DFT results

Crystal  Symmetry  Functional  Remark  ScAuSn–ScAuZn mixing energy (P-62m endmembers as reference) [meV/atom]
Sc3Au3Zn2Sn  Amm2  r²SCAN+D3(BJ)+SOC  doubtful: it includes the strain energy of another functional's geometry  -37.14